Compound & Space group & Case & Method & Remark & Result \\
\hline
short-circuited RhAl(001)/Al0.67Sc0.33N(0001)/RhAl(001) capacitor with a wurtzite film and Rh-terminated electrodes & - & 8 cation planes thick, ordered alloy with zigzag chains of the rarer cation, CsCl-type RhAl strained to fit the film, abrupt single-domain model, polarized from bottom to top, with one N moved from the film's outermost layer into the electrode at the top interface, one per 83 Å², neutral cell, planes counted from the interface that the polarization points away from & r²SCAN+rVV10 & not checked against measurements; the electrode is strained by up to 5.3% & cation–anion polar displacement along the film normal in cation plane 1 0.44 Å; cation–anion polar displacement along the film normal in cation plane 2 0.47 Å; cation–anion polar displacement along the film normal in cation plane 3 0.47 Å; cation–anion polar displacement along the film normal in cation plane 4 0.47 Å; cation–anion polar displacement along the film normal in cation plane 5 0.47 Å; cation–anion polar displacement along the film normal in cation plane 6 0.47 Å \\
nitrogen in place of oxygen plus added hydrogen close to where amorphous Al2O3 meets the (001) surface of bixbyite-phase In2O3 & - & 7.2 Å from interface 1, on the bixbyite In2O3 side & HSE06 & one site in one model; the defect moves or rebonds away from this site; an unsure charge correction; the passivant doesn't stay bonded at the defect; a nearby site is lower; a lower state of another sort isn't counted; includes a wider rearrangement of the stack; its depth differs with its charge; not checked against measurements & binding energy (positive if bound) relative to interstitial H 7.3 Å into the bixbyite In2O3 (Fermi level at the VBM of bixbyite In2O3) -0.04 eV \\
solid nickel formation via NiCl2(g) + 2/3 NH3(g) → Ni(s) + 1/3 N2(g) + 2 HCl(g) & - & - & ωB97M(2) with measured sublimation enthalpies & the same calculation in ωB97M-V missed its lab check & change in enthalpy on reaction, ΔH, at 298 K -0.70 eV \\
ditungsten carbide (W2C) & #162 & Fe diffusion via vacancies, substitutional on the W site, paired with V_W & PBEsol on r²SCAN geometries & not checked against measurements & solute–vacancy binding energy (positive = attractive) 0.32 eV \\
alpha-aluminum oxide & - & Cu_i-N_O, charge +1, spin 1/2, about C1 symmetry, nucleus: Cu with 1 N at 1.90 Å, 5 O at 1.96 to 2.05 Å and 2 Al at 2.22 to 2.25 Å, part of the defect and with the most spin & HSE06 & - & spin density integrated over the atom's Voronoi cell 0.626 electrons; net s-electron spin within the atom's projector augmented-wave sphere 0.011 electrons; d-orbital spin population in the atom's PAW sphere 0.618 electrons \\
the reaction chd* → cyclo[CH2CHCHCHCHCH]* + H* on Rh(111) precovered with 1.9 acac per nm² & - & 1.57 nm² cell, acac: acetylacetonate, chd: 1,3-cyclohexadiene & harmonic transition-state theory on RPBE//rev-vdW-DF2 & may be too fast, as any rise to the separated fragments isn't counted & log10 k_f(200 °C) in s⁻¹ 9.0; log10 k_f(300 °C) in s⁻¹ 9.7; log10 k_f(400 °C) in s⁻¹ 10.3 \\
formation of [Fe(C6H5N3)2(H2O)4]³⁺ from [Fe(C6H5N3)(H2O)5]³⁺ and C6H5N3 in water with loss of H2O & - & ligand, in any protonation state: benzotriazole & LC-ωPBE-D3(BJ)/SMD//B3LYP-D4 with no outer waters & the same calculation in ωB97M-V/SMD missed its lab check; the method's mean absolute error on like measurements is 10.4 log units & log K for binding at 25 °C 3.3 \\
titanium diboride (TiB2) & #191 & point defect Cr_Ti & optB86b-vdW on r²SCAN geometries & - & local magnetic moment on Cr 0 μ_B \\
aqueous cleavage of the Al-N bond of Al(OH)2(H2O)-NHAl(OH)2(H2O) (a cluster model of AlN) by NH2OH (by its O) & - & 3 additional explicit water molecules, 1 M etchant, pathway in which the metal first binds the incoming group & PBE0-D3(BJ)/SMD//B3LYP-D4 & this method missed its lab check; the metal has fewer neighbors than in many solids, so may react far more easily than its film; the metal may hold too few waters; ωB97M-V's barriers on metals are below measured ones; forms with a further bridge, which can be much lower, were left out & log10 of the pseudo-first-order Eyring rate constant per bond in s⁻¹ at 25 °C and 1 mol/L etchant 1.2 \\
H-abstraction step Mo((CH3)3CN)2(N(CH3)2)2* → Mo((CH3)3CN)2(CH3NCH2)(N(CH3)2)* + H* on Mo(110) with a CO precoverage of 4.6 per nm² & - & surface cell area 1.75 nm² & harmonic transition-state theory on optB88-vdW//rev-vdW-DF2 & the same calculation in rev-vdW-DF2 missed its lab check on clean surfaces' barriers; any barrier to entering the layer is left out; may be too fast, as any rise to the separated fragments isn't counted & base-10 logarithm of the reaction probability per incident gas molecule at 300 °C, if not blocked by the layer 0.0 \\
tungsten (W) & #229 & solute Mn on the (110) surface, stepped (5 4 -1) surface without reconstruction, 11.6 Å terraces, step edges parallel to [1-11] and decorated with Mn adatoms 8.2 Å apart & RPBE on rescaled PBEsol geometries & - & local magnetic moment on Mn 3.5 μ_B \\
a-InZnO (In:Zn = 5:1) & - & O atom (bonded to 4 In; to 3 In without the defect; 3.06 Å from the defect) at an O vacancy (charge +2; the missing O was bonded to 4 In; nearest metals In at 1.8 Å, In at 2.4 Å, In at 2.9 Å, In at 3.0 Å and Zn at 3.2 Å) & r2SCAN & such values missed their lab check; a learned potential made the glass & C_Q(¹⁷O) -2.34 MHz; EFG asymmetry parameter η 0.56 \\
V2N & P-31m & Ag incorporated on the N sublattice, the lowest of the inequivalent sites, rich limits set by the pure elements or spontaneous vacancies, ignoring other compounds & optB86b-vdW on r²SCAN geometries & not checked against measurements & defect formation energy of dissolved Ag, V-rich chemical potentials, bulk Ag reference 5.55 eV; defect formation energy of dissolved Ag, N-rich chemical potentials, bulk Ag reference 8.83 eV \\
β-Si3N4(10-10) with NH2 and NH coverages of 4.5 and 4.5 nm⁻² & - & etch step (*N)2Si(OH)2 + H2O(g) → (*N)Si(OH)3 + *NH (H2O breaking the Si-N back bond; once the site has reacted with 1 H2O), 1.32 nm² surface cell & HSE06-D3(BJ)//r²SCAN+rVV10 with a ωB97M-V cluster correction & not checked against measurements & reactant adsorption energy (negative if bound) -0.61 eV; relative energy of the product (separated reactants = 0) -0.20 eV \\
indium gallium zinc oxide (ZnInGaO4) & #160 & point defect Si_Zn, ordered approximant, net defect charge +2 e, 1×10²⁶ defects/m³, e-ph scattering omitted & r²SCAN + T-matrix and Boltzmann transport & this method missed its lab check on dopants that give free carriers; the defect's scattering is probably a little low; the real, disordered material conducts heat much less well & average inverse phonon lifetime due to defects at 0.5 THz 0.078 ns⁻¹; average inverse phonon lifetime due to defects at 1 THz 2.2 ns⁻¹ \\
bare TiO2 anatase (101) surface & - & surface Ti atom (bonded to 5 O, and to N of the adsorbate; 0.7 Å below the adsorbate-free surface's top heavy atom) beside intact adsorbed benzotriazole, θ = 0.86 nm⁻² & r²SCAN on r²SCAN+rVV10 geometries & - & Bader charge on Ti in the ground state 2.30 e \\
amorphous SiO2 surface with OSiMe3 and OH coverages of 2.1 and 2.1 nm⁻², respectively & - & etch step (*O)3Si(OH) + HF(g) + HF(g) → (*O)2SiF(OH) + *OH + HF(g) (HF breaking the Si-O back bond, with a second HF as the proton's relay), Si center with Si-O distances of 1.60, 1.61, 1.62 and 1.65 Å before reaction, 1.60 Å bond cleaved, 1.45 nm² simulation cell & transition-state theory on HSE06-D3(BJ)//r²SCAN+rVV10 with a ωB97M-V cluster correction & r2SCAN+rVV10 missed its lab check on barriers; a higher saddle may lie on the way; one patch of a glass that a learned potential made; one site of one small amorphous model & log₁₀[k(25 °C)/s⁻¹] for reaction from the adsorbed complex -13.4; log₁₀[k(250 °C)/s⁻¹] for reaction from the adsorbed complex -3.0; log₁₀[k(600 °C)/s⁻¹] for reaction from the adsorbed complex 2.4 \\
gallium phosphide (GaP) & - & H_i-Cd_Ga, charge -1, spin 1/2, about C3v symmetry, nucleus: Ga with 4 P at 2.34 to 2.36 Å, 4.89 Å from the atom with the most spin, mean of 3 alike & HSE06 & this charge is never the stable one & spin density integrated over the atom's Voronoi cell 0.005 electrons; net s-electron spin within the atom's projector augmented-wave sphere 0.002 electrons; PAW-sphere p spin population of the atom 0.001 electrons; d-orbital spin population in the atom's PAW sphere 0.001 electrons \\
protonolysis reaction SiHClF2(g) + HF(g) → SiHF3(g) + HCl(g) & - & - & r²SCAN-D4//ωB97X-D3(BJ) & the same calculation in ωB97M-V missed its lab check on activation energies & enthalpic barrier at 298 K from infinitely separated reactants along the singlet reaction path 81.9 kJ/mol \\
a-GaZnO (Ga:Zn = 1:5) & - & O atom (bonded to 4 Zn; to 5 Zn without the defect; 3.14 Å from the defect) at interstitial H (charge +1; as a hydroxyl; nearest metals Zn at 2.3 Å, Zn at 2.3 Å, Zn at 2.4 Å, Zn at 2.6 Å and Zn at 2.9 Å) & r2SCAN & not checked against measurements; a learned potential made the glass; without the cell's charged background, about 0.2 eV higher per unit of positive charge; with the core hole its sign may differ & initial-state O 1s binding energy relative to the average for oxygen in the defect-free film 0.01 eV; initial-state O 1s core-level shift (CLS) from the same atom's binding energy in the pristine structure 0.14 eV \\
zinc-blende-type Zn0.67Mg0.33O alloyed with Ga, with cation-site fractions of 4.17% Ga and 2.08% compensating vacancies & - & σ = 0, single SQS configuration, Zn29Mg16Ga2O48 & r2SCAN & not checked against measurements & a-axis length 4.555 Å \\
amorphous In-Zn oxide (In:Zn = 1:5) & - & O atom (bonded to 1 In and 2 Zn; to 2 In and 2 Zn without the defect; 1.58 Å from the defect) at interstitial H (charge +1; as a hydroxyl; nearest metals Zn at 2.3 Å, Zn at 2.4 Å, In at 2.5 Å, In at 2.7 Å and Zn at 2.9 Å) & HSE06 on r²SCAN geometries & such values missed their lab check; a learned potential made the glass & C_Q(¹⁷O) -3.40 MHz \\
gaseous B(CF3)2 & - & name: bis(trifluoromethyl)boron & binary-encounter-Bethe (BEB) theory on G0W0 levels//ωB97X-D3(BJ) & not checked against measurements & electron-impact TICS at 100 eV 11.4 Å²; electron-impact TICS at 200 eV 10.5 Å²; electron-impact TICS at 500 eV 6.98 Å²; electron-impact TICS at 1000 eV 4.46 Å² \\
Si (001) (2×1 phase, H-capped elsewhere) & - & band of the O-H stretch of OH bonded to Si (one mode per cell) at the reacting site after the step H2O(g) → OH* + H* (at the two atoms of one dimer (bare Si and bare Ge)), cell area 2.4 nm² & PBEsol & the product may have lower forms & harmonic frequency 3711 cm⁻¹ \\
a-GaZnO (Ga:Zn = 1:2) & - & Ga atom (with a share of the trapped electrons; neighbours O at 1.88, 2.06, 2.07 and 2.12 Å; nearest metal Zn at 2.47 Å; 1.58 Å from the defect) at an O vacancy (charge 0; the missing O was bonded to 1 Ga and 2 Zn; nearest metals Zn at 1.3 Å, Ga at 1.6 Å, Zn at 2.2 Å, Zn at 3.4 Å and Ga at 3.4 Å) & r²SCAN ΔSCF & not checked against measurements; a learned potential made the glass & ΔBE(Ga 2p) relative to the Ga mean in the defect-free film -0.23 eV \\
palladium silicide (Pd2Si) & #189 & point defect K_Si, most favorable crystallographically distinct site, rich conditions limited only by the pure elements or spontaneous vacancies, no other intermetallics or compounds included & optB86b-vdW on r²SCAN geometries & not checked against measurements & defect formation energy of dissolved K, Pd-rich chemical potentials, bulk K reference 1.52 eV; defect formation energy of dissolved K, Si-rich chemical potentials, bulk K reference 3.54 eV \\
adsorbate-free Ta(110) & - & Hf atom (bonded to 4 Cl, and to 2 Ta of the surface) of intact adsorbed HfCl4, θ = 0.81 nm⁻² & r²SCAN+rVV10 & partly dissociated, with a bond stretched by over 18% & shortest Hf–Cl bond length 2.47 Å; max. Hf-Cl bond distance 2.83 Å; interatomic distance of the Hf-Ta bond (adsorbate to substrate) 2.76 Å; vertical offset Δz from the highest non-H atom of the pre-adsorption surface 2.3 Å \\
3C-silicon carbide & #216 & point defect Co_Si, 3C polytype, charge -2, spin 3/2, about Td symmetry, nucleus: C with 4 Si at 1.87 to 1.90 Å, 4.77 Å from the atom with the most spin, mean of 12 alike & HSE06 & - & principal ¹³C hyperfine coupling constant of smallest magnitude 2.50 MHz; ¹³C hyperfine tensor eigenvalue with the second-largest absolute value 2.54 MHz; principal ¹³C hyperfine coupling constant of largest magnitude 3.63 MHz; core-polarization contribution to the ¹³C isotropic hyperfine coupling constant -0.19 MHz \\
HfZrO4 & Cmmm & interstitial Mn & HSE06 & - & shortest Mn–O bond length, q = +5 1.83 Å; shortest Mn–O bond length, q = +4 1.83 Å; shortest Mn–O bond length, q = +3 1.83 Å; shortest Mn–O bond length, q = +2 1.96 Å; shortest Mn–O bond length, q = +1 1.99 Å; shortest Mn–O bond length, q = 0 2.03 Å \\
CH3N(CH)CH2CH2N(CH3)CH3* → CH3N(CH3)CH2CH2NCH3* + CH* on Al-terminated Ni2Al3(10-11) & - & - & rev-vdW-DF2 & not checked against measurements & ΔE of reaction with adsorbates at infinite separation -1.69 eV \\
amorphous 3:2:1 indium-gallium-zinc oxide & - & Ga atom (neighbours O at 1.82, 1.82 and 1.86 Å; H at 1.58 Å; nearest metal In at 2.90 Å; 1.58 Å from the defect) at an O vacancy holding two H (charge 0; as two H on metals; the missing O was bonded to 2 In and 1 Ga; nearest metals Ga at 2.0 Å, In at 2.0 Å, In at 2.2 Å, Ga at 3.2 Å and Ga at 3.4 Å) & HSE06 on r²SCAN geometries & such values missed their lab check; a learned potential made the glass & ⁷¹Ga quadrupolar coupling constant C_Q -4.8 MHz; EFG asymmetry parameter η 0.61 \\
a-InGaO (In:Ga = 2:1) & - & Ga atom (with a share of the trapped electrons; neighbours O at 1.90, 1.91 and 1.92 Å; nearest metal Ga at 2.55 Å; 1.57 Å from the defect) at an O vacancy (charge 0; the missing O was bonded to 2 In and 2 Ga; nearest metals Ga at 1.6 Å, Ga at 1.7 Å, In at 2.6 Å, In at 2.8 Å and Ga at 3.4 Å) & r2SCAN & such values missed their lab check; a learned potential made the glass; includes a lasting rearrangement of the glass; the sign means little, as η is near 1 & ⁷¹Ga quadrupolar coupling constant C_Q 13.1 MHz; EFG asymmetry parameter η 0.97 \\